Calculated properties

F hopping along the Ir/TiN coincidence interface (Ir(111) ∥ TiN(111), Ti-terminated), domain-matched at 16:13 surface unit cells, 13.9° twist, TiN carrying strains of 0.8% and 0.8% | r2SCAN (remark: this method missed its lab check; an idealized interface) | activation energy including any defect formation (along [-101]) 2.22 eV | activation energy including any defect formation (along [1-21]) 2.22 eV
C diffusion along the Σ13 (431)[-111] STGB in bcc Mo | RPBE (remark: the same calculation in r2SCAN missed its lab check) | activation energy including any defect formation (along [-111]) 0.65 eV | activation energy including any defect formation (along [2-57]) 1.55 eV | activation energy in the easiest direction minus the bulk's -0.59 eV | activation energy in the easiest direction minus the bulk's, plus the segregation energy -2.17 eV
Cu diffusion along the coincidence interface of Rh(111) with Ti-terminated TiN(111), matched at 16:13 surface cells, rotated by 13.9°, TiN strained by -0.4% and -0.4% | r2SCAN (remark: this method missed its lab check; an idealized interface; metastable, as the host can rebuild around the defect) | activation energy including any defect formation (along [-101]) 3.25 eV | activation energy including any defect formation (along [1-21]) 3.25 eV | activation energy in the easiest direction minus the bulk's -0.19 eV | activation energy in the easiest direction minus the bulk's, plus the segregation energy -0.38 eV
in-plane diffusion of Ti in the Σ = 7 (321)[-111] symmetric tilt grain boundary of Ir (fcc) | RPBE (remark: the same calculation in r2SCAN missed its lab check) | activation energy including any defect formation (along [-111]) 2.52 eV | activation energy including any defect formation (along [1-45]) 2.63 eV | activation energy in the easiest direction minus the bulk's -1.64 eV | activation energy in the easiest direction minus the bulk's, plus the segregation energy -1.68 eV
O diffusion along the coincidence interface of Cu(111) with Ta-terminated trigonal Ta2N(0001), matched at 13:9 surface cells, rotated by 13.9°, Ta2N strained by -1.2% and -1.2% | RPBE (remark: the same calculation in r2SCAN missed its lab check; an idealized interface) | activation energy including any defect formation (along [-101]) 1.37 eV | activation energy including any defect formation (along [1-21]) 1.37 eV | activation energy in the easiest direction minus the bulk's 0.91 eV | activation energy in the easiest direction minus the bulk's, plus the segregation energy -1.67 eV
Cl interfacial diffusion along the coincidence boundary between Rh(111) and 3C-SiC(111) terminated by Si, domain-matched at 4:3 surface unit cells, 30° twist, SiC carrying strains of 0.7% and 0.7% | r2SCAN (remark: this method missed its lab check; an idealized interface) | activation energy including any defect formation (along [-101]) 2.53 eV | activation energy including any defect formation (along [1-21]) 2.53 eV
lattice diffusion of Zn in Ru | r2SCAN (remark: this method missed its lab check) | activation energy including any defect formation 4.71 eV
B interfacial diffusion along the coincidence boundary between Ir(111) and 3C-SiC(111) terminated by Si, domain-matched at 4:3 surface unit cells, 30° twist, SiC carrying strains of 1.9% and 1.9% | RPBE (remark: the same calculation in r2SCAN missed its lab check; an idealized interface) | activation energy including any defect formation (along [-101]) 1.99 eV | activation energy including any defect formation (along [1-21]) 1.99 eV | activation energy in the easiest direction minus the bulk's -0.27 eV | activation energy in the easiest direction minus the bulk's, plus the segregation energy -1.32 eV
N diffusion along the Σ9 (221)[1-10] STGB in fcc Cu | PBEsol (remark: the same calculation in r2SCAN missed its lab check) | activation energy including any defect formation (along [1-10]) 0.25 eV | activation energy including any defect formation (along [11-4]) 1.12 eV | activation energy in the easiest direction minus the bulk's -0.83 eV | activation energy in the easiest direction minus the bulk's, plus the segregation energy -1.44 eV
transgranular (lattice) diffusion of Br in fcc Rh | RPBE (remark: the same calculation in r2SCAN missed its lab check) | activation energy including any defect formation 2.72 eV
Sn diffusion along the coincidence interface of Ru(0001) with Ti-terminated TiN(111), domain-matched at 16:13 surface unit cells, 13.9° twist, TiN carrying strains of 0.3% and 0.3% | r2SCAN (remark: this method missed its lab check; an idealized interface) | activation energy including any defect formation (along [2-1-10]) 3.78 eV | activation energy including any defect formation (along [01-10]) 3.78 eV | activation energy in the easiest direction minus the bulk's -1.00 eV | activation energy in the easiest direction minus the bulk's, plus the segregation energy -1.77 eV